DFT results

free-standing (100) slab of polar orthorhombic (Pca21) Hf0.5Zr0.5O2 with 6 cation layers, polar c axis, alternating Hf and Zr planes, 1 O adsorbed as peroxide on each surface per 26 Å² cell by r2SCAN+rVV10 (remark: not checked against measurements) -> average bond length in cation layer 1 from the positive polar surface 2.105 angstrom, average bond length in cation layer 2 from the positive polar surface 2.122 angstrom, average bond length in cation layer 3 from the positive polar surface 2.129 angstrom, average bond length in cation layer 4 from the positive polar surface 2.130 angstrom, average bond length in cation layer 5 from the positive polar surface 2.124 angstrom, average bond length in cation layer 6 from the positive polar surface 2.100 angstrom
free-standing (101)-oriented film of polar orthorhombic HfO2 (Pmn21, 4 cation layers thick), 3.4 × 5.1 × 3.8 Å cell setting, bare surfaces identified by the as-cleaved polarization direction by r2SCAN+rVV10 (remark: not checked against measurements; the film left that phase as it relaxed, and what it became depends on the search) -> average bond length in cation layer 1 from the positive polar surface 2.048 angstrom, average bond length in cation layer 2 from the positive polar surface 2.104 angstrom, average bond length in cation layer 3 from the positive polar surface 2.104 angstrom, average bond length in cation layer 4 from the positive polar surface 2.048 angstrom
a free-standing (100) film of 6 cation layers cut from monoclinic (P21/c) ZrO2, at -1.5% biaxial strain, bare by r2SCAN+rVV10 (remark: not checked against measurements) -> mean nearest-neighbor cation–anion distance in cation layer 1 from the surface (two-face average) 2.084 angstrom, mean nearest-neighbor cation–anion distance in cation layer 2 from the surface (two-face average) 2.131 angstrom, mean nearest-neighbor cation–anion distance in cation layer 3 from the surface (two-face average) 2.135 angstrom
a free-standing (101) film of 3 cation layers cut from rutile (P42/mnm) TiO2, bare by r2SCAN+rVV10 (remark: not checked against measurements) -> mean nearest-neighbor cation–anion distance in cation layer 1 from the surface (two-face average) 1.884 angstrom, mean nearest-neighbor cation–anion distance in cation layer 2 from the surface (two-face average) 1.947 angstrom